Relaxed structures from a DFT study of Bi on As's site at the Ga core of the 30° Shockley partial in GaAs (F-43m)

They can include metastable forms and reference structures, such as a clean host or a free molecule. Learned potentials proposed many of the starting structures, and made any amorphous part.

The defect in the dipole's cell (As287BiGa288), relaxed in r2SCAN:
576
Lattice="21.4436 -19.6645 0.9696 20.3312 19.6645 -0.8532 0 0 16.0337" pbc="T T T"
As 12.485 9.411 -0.361
Ga 28.729 10.224 -0.286
As 17.196 6.134 -0.184
As 24.153 6.12 -0.152
Ga 19.518 6.939 -0.151
Ga 26.46 6.934 -0.205
As 19.493 9.393 -0.165
As 26.432 9.387 -0.209
Ga 14.821 10.219 -0.234
Ga 21.81 10.207 -0.158
As 14.851 12.68 -0.206
As 21.916 2.846 -0.072
Ga 17.262 3.683 -0.118
Ga 24.22 3.667 -0.098
As 21.805 12.662 -0.123
Ga 17.183 13.496 -0.133
Ga 24.116 13.477 -0.15
As 24.138 15.931 -0.075
Ga 22.028 0.393 0.045
As 17.247 15.953 -0.047
Ga 19.579 16.782 -0.02
As 12.97 -0.455 0.142
Ga 15.216 0.415 0.053
Ga 26.862 -2.861 0.237
Ga 12.989 -2.917 0.288
As 29.288 -6.936 0.401
As 31.638 -3.583 0.394
Ga 10.733 -6.305 0.47
Ga 31.616 -6.064 0.495
As 10.759 -3.895 0.477
As 8.395 -7.007 0.596
Ga 6.101 -2.901 0.72
Ga 33.993 -2.801 0.859
As 6.14 -0.426 0.86
Ga 3.902 0.443 0.967
As 41.223 -0.419 1.099
Ga 38.935 0.423 1.158
As 4.219 2.885 1.204
As 34.159 -0.36 1.277
Ga 6.579 3.687 1.266
As 6.633 6.144 1.369
Ga 34.488 3.751 1.506
As 34.527 6.192 1.536
Ga 8.977 6.931 1.556
Ga 11.309 10.258 1.61
As 11.427 2.81 1.683
As 32.19 2.996 1.676
As 13.687 6.133 1.72
Ga 29.913 6.994 1.67
As 29.904 9.434 1.689
As 9.583 -0.621 1.764
Ga 13.743 3.676 1.797
Ga 27.682 3.675 1.848
As 27.626 6.131 1.788
Ga 16.015 6.95 1.802
As 15.994 9.407 1.781
As 22.966 9.388 1.843
Ga 18.323 10.217 1.813
Ga 25.277 10.201 1.803
As 25.266 12.653 1.835
As 18.434 2.855 1.91
As 25.386 2.851 1.908
Ga 20.748 3.665 1.918
As 20.682 6.119 1.862
Ga 22.995 6.935 1.853
As 18.335 12.675 1.871
Ga 20.656 13.49 1.891
As 23.225 -0.433 2.042
As 30.042 -0.408 1.956
Ga 25.522 0.398 2.008
As 20.708 15.946 1.976
Ga 23.025 16.775 1.958
As 16.279 -0.416 2.114
Ga 11.766 0.397 2.075
Ga 18.578 0.406 2.069
As 18.731 -16.78 2.208
Ga 21.042 -15.954 2.175
As 21.045 -3.689 2.19
Ga 16.411 -2.868 2.217
Ga 23.359 -2.881 2.189
As 21.106 -13.5 2.251
Ga 16.499 -12.667 2.312
Ga 23.425 -12.684 2.262
As 16.505 -10.218 2.336
As 23.447 -10.228 2.29
Ga 18.813 -9.406 2.291
Ga 25.77 -9.415 2.334
As 18.79 -6.954 2.274
As 25.766 -6.96 2.307
Ga 21.102 -6.141 2.257
As 14.118 -3.703 2.307
As 28.051 -3.68 2.285
Ga 30.371 -2.82 2.322
Ga 14.159 -6.157 2.352
Ga 28.09 -6.135 2.379
Ga 9.558 -3.009 2.408
Ga 32.168 0.657 2.378
As 30.435 -10.258 2.48
Ga 11.886 -9.44 2.464
As 11.866 -6.997 2.495
As 32.786 -6.931 2.533
Ga 7.237 -6.201 2.615
As 7.252 -3.756 2.67
Ga 7.494 0.415 2.746
Ga 35.128 -6.143 2.753
As 35.186 -3.685 2.839
Ga 37.538 -2.87 2.928
As 2.833 -0.424 2.976
Ga 0.549 0.423 3.035
As 37.786 -0.421 3.141
Ga 35.503 0.375 3.242
As 7.794 2.828 3.259
As 35.615 2.862 3.461
Ga 10.167 3.587 3.607
As 10.159 6.072 3.593
Ga 33.38 6.99 3.561
As 12.466 9.406 3.638
Ga 31.083 3.848 3.69
As 31.052 6.262 3.68
Ga 12.487 6.931 3.697
Ga 28.756 10.224 3.711
As 14.926 2.853 3.845
As 28.842 2.86 3.842
As 17.187 6.122 3.822
Ga 26.47 6.944 3.797
As 19.489 9.394 3.798
As 26.459 9.396 3.783
Ga 14.787 10.224 3.756
As 14.839 12.689 3.799
As 21.928 2.828 3.919
Ga 17.254 3.666 3.895
Ga 24.223 3.665 3.906
As 24.163 6.121 3.853
Ga 19.507 6.934 3.857
Ga 21.811 10.216 3.85
As 21.82 12.671 3.881
Ga 17.165 13.525 3.863
Ga 24.136 13.488 3.858
As 24.183 15.948 3.93
Ga 22.068 0.383 4.035
Ga 28.913 0.38 3.981
As 17.225 15.972 3.962
Ga 19.56 16.781 3.993
As 19.768 -0.424 4.062
As 26.628 -0.424 4.057
Ga 15.057 0.408 4.088
As 22.184 -16.78 4.173
Ga 17.577 -15.96 4.231
Ga 24.512 -15.951 4.184
As 17.578 -3.693 4.217
As 24.532 -3.696 4.22
Ga 19.88 -2.874 4.184
As 12.733 -0.436 4.198
As 17.639 -13.502 4.299
As 24.583 -13.497 4.269
Ga 19.949 -12.682 4.264
Ga 26.914 -12.684 4.332
As 19.965 -10.226 4.293
Ga 22.28 -9.411 4.291
As 15.329 -6.964 4.341
As 22.265 -6.958 4.271
Ga 17.632 -6.144 4.279
Ga 24.586 -6.148 4.296
Ga 12.942 -2.884 4.3
Ga 26.848 -2.868 4.254
As 13.053 -10.239 4.438
As 26.947 -10.224 4.352
Ga 15.352 -9.412 4.351
As 29.296 -6.933 4.409
As 31.658 -3.582 4.4
Ga 29.279 -9.406 4.461
Ga 10.676 -6.141 4.487
Ga 31.626 -6.064 4.5
As 10.64 -3.661 4.5
As 8.39 -6.992 4.602
Ga 6.171 -2.9 4.722
As 6.417 -0.436 4.818
Ga 34.038 -2.841 4.852
Ga 4.09 0.418 4.937
Ga 32.255 0.651 4.861
As 41.152 -0.419 5.128
Ga 38.863 0.419 5.2
As 4.249 2.875 5.202
As 34.38 -0.428 5.273
Ga 6.596 3.679 5.26
As 6.645 6.14 5.365
Ga 34.509 3.756 5.485
As 34.535 6.195 5.545
As 32.228 2.976 5.639
Ga 8.985 6.931 5.558
Ga 11.321 10.258 5.625
As 11.381 2.784 5.713
As 13.673 6.112 5.733
Ga 29.905 7.005 5.71
As 29.896 9.442 5.714
Ga 18.23 10.268 5.694
Ga 13.718 3.647 5.813
Ga 27.671 3.682 5.828
As 20.698 6.075 5.842
As 27.619 6.138 5.798
Ga 16.007 6.932 5.807
As 15.944 9.396 5.761
As 23.01 9.387 5.826
Ga 25.308 10.196 5.794
As 25.267 12.649 5.849
As 30.243 -0.351 5.949
As 18.439 2.847 5.916
As 25.376 2.852 5.919
Ga 20.763 3.633 5.908
Ga 23 6.929 5.861
As 18.325 12.706 5.852
Ga 20.665 13.488 5.89
Ga 18.594 0.4 6.04
Ga 25.483 0.398 6.047
As 20.717 15.946 5.973
Ga 23.034 16.785 5.95
As 16.301 -0.427 6.06
As 23.195 -0.431 6.074
As 18.715 -16.783 6.221
Ga 21.031 -15.954 6.187
As 21.04 -3.69 6.205
Ga 16.411 -2.878 6.21
Ga 23.352 -2.879 6.204
As 21.101 -13.499 6.261
Ga 16.504 -12.665 6.319
Ga 23.42 -12.676 6.271
As 16.505 -10.216 6.348
As 23.449 -10.221 6.298
Ga 18.812 -9.405 6.303
Ga 25.774 -9.407 6.344
As 18.788 -6.953 6.288
As 25.775 -6.95 6.315
Ga 14.163 -6.163 6.346
Ga 21.099 -6.142 6.27
As 14.119 -3.712 6.285
As 28.075 -3.66 6.289
Ga 30.401 -2.784 6.319
Ga 11.624 0.383 6.272
Ga 11.881 -9.444 6.442
As 11.867 -7.003 6.437
Ga 28.103 -6.121 6.385
As 30.445 -10.258 6.491
As 32.786 -6.931 6.546
Ga 7.235 -6.211 6.632
Ga 9.526 -3.007 6.625
As 7.229 -3.77 6.715
Ga 35.126 -6.143 6.772
As 35.173 -3.684 6.877
As 2.871 -0.413 6.913
Ga 7.353 0.44 6.946
Ga 37.523 -2.87 6.957
Ga 0.581 0.424 6.991
As 37.705 -0.412 7.201
As 9.516 -0.614 7.257
Ga 35.41 0.448 7.333
As 7.759 2.858 7.287
As 35.599 2.904 7.481
Ga 10.148 3.606 7.631
As 10.153 6.085 7.606
Ga 33.372 6.995 7.568
Ga 31.085 3.728 7.676
As 31.071 6.181 7.678
Ga 12.487 6.936 7.708
As 12.488 9.409 7.657
Ga 28.731 10.223 7.731
As 28.814 2.884 7.84
As 17.168 6.088 7.833
Ga 26.463 6.937 7.812
As 26.437 9.388 7.808
Ga 14.822 10.224 7.785
As 14.849 12.682 7.811
Ga 29 0.44 7.913
As 14.928 2.828 7.851
As 21.915 2.839 7.945
Ga 17.238 3.647 7.899
Ga 24.218 3.662 7.919
As 24.157 6.116 7.865
Ga 19.522 6.751 7.869
Bi 19.487 9.393 7.851
Ga 21.982 10.271 7.858
As 21.841 12.707 7.893
Ga 17.179 13.492 7.884
Ga 24.143 13.512 7.866
As 24.153 15.957 7.942
As 26.7 -0.412 8.033
As 17.25 15.948 7.969
Ga 19.582 16.78 7.997
As 19.724 -0.421 8.082
Ga 15.207 0.396 8.07
Ga 22.028 0.389 8.062
As 22.192 -16.781 8.172
Ga 17.578 -15.956 8.247
Ga 24.52 -15.954 8.182
As 17.561 -3.688 8.229
As 24.542 -3.688 8.226
Ga 19.866 -2.871 8.195
As 12.963 -0.467 8.159
As 17.638 -13.499 8.31
As 24.586 -13.499 8.268
Ga 19.949 -12.681 8.275
Ga 26.92 -12.694 8.334
As 19.969 -10.226 8.301
Ga 22.284 -9.409 8.3
As 22.272 -6.955 8.279
Ga 17.62 -6.141 8.29
Ga 24.592 -6.142 8.302
Ga 12.985 -2.925 8.306
Ga 26.861 -2.859 8.254
As 13.031 -10.22 8.447
As 26.948 -10.231 8.357
Ga 15.339 -9.411 8.361
As 15.313 -6.96 8.353
As 29.293 -6.936 8.418
As 31.642 -3.585 8.411
Ga 29.279 -9.41 8.467
Ga 10.732 -6.308 8.487
Ga 31.621 -6.066 8.512
As 10.756 -3.899 8.494
As 8.395 -7.008 8.613
Ga 6.113 -2.886 8.737
Ga 33.998 -2.805 8.877
As 6.145 -0.415 8.877
Ga 3.903 0.445 8.983
As 41.224 -0.421 9.115
Ga 38.935 0.416 9.175
As 4.219 2.887 9.221
As 34.162 -0.363 9.294
Ga 6.58 3.689 9.284
As 6.635 6.145 9.386
Ga 34.488 3.749 9.522
As 34.527 6.19 9.553
Ga 8.979 6.931 9.574
Ga 11.319 10.256 9.635
As 11.424 2.808 9.701
As 32.19 2.995 9.692
As 13.687 6.13 9.739
Ga 29.911 6.995 9.689
As 29.899 9.435 9.712
As 9.582 -0.621 9.783
Ga 13.74 3.672 9.815
As 27.625 6.133 9.808
Ga 16.018 6.943 9.827
As 15.953 9.404 9.829
Ga 25.31 10.201 9.84
As 18.433 2.847 9.927
As 25.384 2.851 9.928
Ga 27.68 3.676 9.867
As 20.698 6.073 9.906
Ga 23 6.93 9.866
As 23.011 9.388 9.883
As 18.322 12.717 9.919
As 25.272 12.656 9.852
Ga 20.664 13.491 9.915
As 30.042 -0.409 9.971
Ga 25.52 0.399 10.026
Ga 20.759 3.632 9.957
Ga 18.235 10.279 10.002
As 20.71 15.948 9.995
Ga 23.027 16.78 9.976
As 16.276 -0.421 10.132
As 23.221 -0.428 10.065
Ga 11.766 0.395 10.093
Ga 18.575 0.4 10.088
As 18.73 -16.786 10.225
Ga 21.041 -15.956 10.192
As 21.044 -3.688 10.207
Ga 16.409 -2.872 10.234
Ga 23.357 -2.877 10.209
As 21.106 -13.501 10.268
Ga 16.498 -12.668 10.329
Ga 23.425 -12.684 10.278
As 23.448 -10.228 10.306
Ga 18.811 -9.406 10.308
Ga 25.771 -9.415 10.349
As 18.79 -6.954 10.291
As 25.767 -6.959 10.323
Ga 21.101 -6.14 10.274
As 14.117 -3.707 10.325
As 28.052 -3.68 10.301
Ga 30.372 -2.821 10.338
As 16.503 -10.219 10.352
Ga 14.158 -6.16 10.37
Ga 28.091 -6.135 10.395
Ga 9.559 -3.009 10.427
Ga 32.169 0.654 10.393
As 30.443 -10.257 10.501
Ga 11.882 -9.441 10.484
As 11.864 -6.998 10.513
As 32.79 -6.932 10.553
Ga 7.241 -6.198 10.634
As 7.255 -3.753 10.687
Ga 35.131 -6.146 10.777
Ga 7.496 0.419 10.765
As 35.189 -3.688 10.859
Ga 37.544 -2.883 10.952
As 2.833 -0.42 10.993
Ga 0.548 0.423 11.053
As 37.789 -0.43 11.161
Ga 35.506 0.37 11.259
As 7.795 2.831 11.277
As 35.616 2.858 11.476
Ga 10.168 3.587 11.627
As 10.159 6.072 11.612
Ga 33.38 6.99 11.577
Ga 31.084 3.846 11.706
As 31.052 6.261 11.697
Ga 12.487 6.931 11.717
As 12.465 9.405 11.676
Ga 28.757 10.225 11.742
As 17.188 6.122 11.846
Ga 26.471 6.945 11.819
As 26.459 9.397 11.829
Ga 14.786 10.223 11.812
As 14.839 12.688 11.828
As 14.927 2.853 11.862
As 28.842 2.859 11.859
Ga 17.255 3.667 11.911
Ga 24.224 3.666 11.928
As 24.164 6.122 11.872
Ga 19.508 6.934 11.876
As 19.49 9.395 11.903
Ga 21.812 10.216 11.868
As 21.82 12.671 11.904
Ga 17.164 13.525 11.918
Ga 24.136 13.488 11.873
As 24.183 15.948 11.947
Ga 28.914 0.379 11.996
As 21.929 2.83 11.965
As 17.225 15.971 12.001
Ga 19.561 16.781 12.013
As 19.768 -0.423 12.082
As 26.628 -0.424 12.074
Ga 15.057 0.409 12.104
Ga 22.067 0.384 12.066
As 22.183 -16.78 12.19
Ga 17.577 -15.962 12.247
Ga 24.512 -15.951 12.201
As 17.578 -3.692 12.235
As 24.532 -3.696 12.237
Ga 19.88 -2.874 12.203
As 12.733 -0.436 12.216
As 17.639 -13.503 12.315
As 24.582 -13.497 12.286
Ga 19.949 -12.683 12.28
Ga 26.914 -12.685 12.349
As 19.965 -10.227 12.309
Ga 22.28 -9.412 12.306
As 22.265 -6.958 12.288
Ga 17.632 -6.143 12.297
Ga 24.586 -6.148 12.311
Ga 12.942 -2.884 12.318
Ga 26.849 -2.868 12.27
As 26.946 -10.224 12.367
Ga 15.352 -9.412 12.368
As 15.329 -6.964 12.358
As 29.295 -6.933 12.425
As 31.658 -3.582 12.416
As 13.054 -10.24 12.455
Ga 29.279 -9.406 12.477
Ga 10.676 -6.141 12.506
Ga 31.625 -6.065 12.518
As 10.64 -3.662 12.519
As 8.39 -6.992 12.623
Ga 6.171 -2.9 12.739
As 6.416 -0.436 12.835
Ga 34.038 -2.842 12.87
Ga 32.256 0.65 12.876
Ga 4.09 0.418 12.956
As 41.152 -0.419 13.146
Ga 38.863 0.419 13.219
As 4.248 2.874 13.219
As 34.38 -0.428 13.29
Ga 6.595 3.678 13.278
As 6.643 6.138 13.383
Ga 34.51 3.755 13.5
As 34.536 6.195 13.56
Ga 8.982 6.931 13.576
Ga 11.307 10.259 13.65
As 11.385 2.787 13.731
As 32.229 2.974 13.654
Ga 29.907 7.004 13.728
As 29.903 9.441 13.737
Ga 13.723 3.652 13.832
Ga 27.674 3.68 13.846
As 13.675 6.115 13.752
As 27.621 6.136 13.817
Ga 16.006 6.94 13.832
As 15.991 9.399 13.809
Ga 25.276 10.196 13.832
As 18.44 2.855 13.933
As 25.379 2.852 13.938
Ga 20.752 3.666 13.945
As 20.684 6.119 13.885
Ga 22.996 6.933 13.874
As 22.965 9.386 13.867
Ga 18.322 10.211 13.884
As 25.26 12.647 13.867
As 18.337 12.67 13.897
Ga 20.659 13.488 13.915
As 30.244 -0.352 13.965
As 20.716 15.945 13.992
Ga 23.032 16.781 13.969
As 16.304 -0.421 14.077
As 23.198 -0.434 14.097
Ga 18.596 0.406 14.058
Ga 25.485 0.398 14.065
As 18.715 -16.783 14.238
Ga 21.031 -15.954 14.204
As 21.041 -3.69 14.222
Ga 16.413 -2.873 14.227
Ga 23.354 -2.881 14.223
As 21.1 -13.499 14.278
Ga 16.505 -12.665 14.335
Ga 23.419 -12.677 14.288
As 23.447 -10.222 14.314
Ga 18.814 -9.405 14.319
As 18.788 -6.953 14.305
As 25.774 -6.951 14.33
Ga 21.1 -6.142 14.287
As 14.121 -3.708 14.303
As 28.075 -3.66 14.305
Ga 30.4 -2.784 14.335
Ga 11.626 0.385 14.289
As 16.507 -10.216 14.364
Ga 25.772 -9.408 14.359
Ga 14.165 -6.161 14.364
Ga 28.102 -6.121 14.401
As 30.436 -10.258 14.511
Ga 11.886 -9.443 14.461
As 11.869 -7.002 14.455
As 32.782 -6.93 14.565
Ga 9.524 -3.008 14.643
Ga 7.231 -6.214 14.651
As 7.226 -3.773 14.733
Ga 35.122 -6.141 14.796
As 35.17 -3.682 14.897
As 2.871 -0.416 14.931
Ga 37.518 -2.859 14.981
Ga 0.581 0.424 15.009
Ga 7.35 0.436 14.964
As 37.703 -0.404 15.221
As 9.516 -0.614 15.273
As 7.757 2.855 15.305
Ga 35.407 0.452 15.351
As 35.599 2.908 15.498
Ga 10.147 3.605 15.648
As 10.151 6.084 15.622
Ga 33.375 6.995 15.584
Ga 31.088 3.727 15.692
As 31.074 6.179 15.694
Ga 12.484 6.937 15.724
Ga 29.002 0.438 15.929
As 14.949 2.853 15.869
As 28.817 2.882 15.856
As 26.703 -0.413 16.05
As 19.725 -0.418 16.099
As 22.192 -16.782 16.189
Ga 24.52 -15.955 16.199
As 17.563 -3.686 16.245
As 24.545 -3.693 16.242
Ga 19.868 -2.869 16.212
Ga 17.578 -15.954 16.263
As 17.638 -13.498 16.327
As 24.585 -13.5 16.285
Ga 19.949 -12.681 16.292
As 19.969 -10.226 16.318
Ga 22.284 -9.41 16.317
As 22.272 -6.956 16.296
Ga 17.621 -6.139 16.307
Ga 24.593 -6.145 16.319
Ga 26.918 -12.695 16.351
As 26.941 -10.232 16.375
Ga 15.344 -9.41 16.378
As 15.316 -6.958 16.369
As 13.038 -10.22 16.464
Ga 29.269 -9.409 16.485
